Sr3Pt7Au2 (space group C2/m), Cd substituting for Au, 1 in 6 / r²SCAN+SOC / DOS near EF (about ±0.4 eV) 0.502 states/eV per atom
MgGa2 (space group I4/mmm), Al substituting for Mg, 1 in 9 / DFT-r2SCAN (remark: doubtful) / DOS near EF (about ±0.4 eV) 0.367 states/eV per atom
infinite-layer CuSrO2, substitutional H on the O site, sublattice concentration 1/16 / DFT-PBEsol / DOS near EF (about ±0.4 eV) 0.177 states/eV per atom
TaNbMo2 (space group P4/mmm), W substituting for Mo, 12.5% W / DFT-r2SCAN / DOS near EF (about ±0.4 eV) 0.728 states/eV per atom
CuNi2Hf (space group I4/mmm), substitutional Zr on the Hf site, sublattice concentration 1/8 / DFT-r2SCAN / DOS near EF (about ±0.4 eV) 0.391 states/eV per atom
indium(I) selenide (space group P6_3/mmc), neutral In vacancy, simulation box of 24 atoms / DFT-r2SCAN / DOS near EF (about ±0.4 eV) 0.195 states/eV per atom
L12 Co3Ta (space group Pm-3m), substitutional Sb on the Ta site, sublattice concentration 1/8 / optB86b-vdW / DOS near EF (about ±0.4 eV) 1.112 states/eV per atom
RhRuSr2Si2 (space group P-4m2) / DFT (LDA) / DOS near EF (about ±0.4 eV) 0.528 states/eV per atom
Al6Pt2Fe3Mn (space group I4mm) / DFT-r2SCAN (remark: doubtful: it relaxed to a cell whose proportions differ from the given one's by over 8%) / DOS near EF (about ±0.4 eV) 0.448 states/eV per atom / spin polarisation near the Fermi level -13.03 % / maximum atom-resolved spin moment 3.507 Bohr magnetons
ordered Ga2.5Al1.5N3P (space group Cm), substitutional Sn on the P site (next to 3 Al and 1 Ga), sublattice concentration 1/4 / DFT-r2SCAN / DOS near EF (about ±0.4 eV) 0.039 states/eV per atom
Pd7Y (space group Fm-3m) / optPBE-vdW (remark: doubtful) / DOS near EF (about ±0.4 eV) 1.087 states/eV per atom
Cu13Au2 (space group P-1) / SOGGA / DOS near EF (about ±0.4 eV) 0.300 states/eV per atom
AuNi3Sr2Sb4 (space group C222) / DFT-PBEsol / DOS near EF (about ±0.4 eV) 0.488 states/eV per atom
L12 PtFe3, substitutional Sb on the Fe site, sublattice concentration 1/24 / DFT-HSE06 (remark: doubtful: the cells may differ in a second way, such as a distortion that only some of them made, so their differences needn't come from the stated change) / DOS near EF (about ±0.4 eV) 0.381 states/eV per atom / spin polarisation near the Fermi level -43.12 % / M_tot per cell 74.7 Bohr magnetons / maximum atom-resolved spin moment 3.466 Bohr magnetons
FeB-type titanium monosilicide (space group Pnma) / DFT-HSE06 / DOS near EF (about ±0.4 eV) 0.254 states/eV per atom
Ti2Zr5N7 (space group I4/mmm), substitutional Nb on the Ti site, with 25% niobium / r²SCAN+SOC / DOS near EF (about ±0.4 eV) 0.387 states/eV per atom
Cu2MgSbS4 (space group I-42m), neutral Mg vacancy, simulation box of 32 atoms / r²SCAN+D3(BJ)+SOC / DOS near EF (about ±0.4 eV) 0.231 states/eV per atom
BiRh2MgO6 (space group R3), substitutional N on the O site (3-fold site), sublattice concentration 1/24 / DFT-r2SCAN / DOS near EF (about ±0.4 eV) 0.250 states/eV per atom
IrNi2 (space group I4/mmm), Pt substituting for Ir, 5.88% Pt / DFT-HSE06 / DOS near EF (about ±0.4 eV) 0.902 states/eV per atom
SnPt3La (space group P2), substitutional Bi on the Sn site, sublattice concentration 1/6 / DFT-r2SCAN / DOS near EF (about ±0.4 eV) 0.406 states/eV per atom
Bi4CuTe7 (space group P-3m1), substitutional Ge on the Bi site (site 2 of 2), sublattice concentration 1/12 / r²SCAN+rVV10+SOC / DOS near EF (about ±0.4 eV) 0.501 states/eV per atom
ScTeS (space group Cmcm), neutral O at an interstitial site, simulation box of 36 atoms / DFT-PBEsol / DOS near EF (about ±0.4 eV) 0.268 states/eV per atom
In6Ag7 (space group R-3m), neutral In vacancy (8-fold site), simulation box of 26 atoms / DFT-r2SCAN / DOS near EF (about ±0.4 eV) 0.339 states/eV per atom
cubic FeBaO3 (space group Pm-3m) / DFT-HSE06 / DOS near EF (about ±0.4 eV) 0.083 states/eV per atom / maximum atom-resolved spin moment 3.668 Bohr magnetons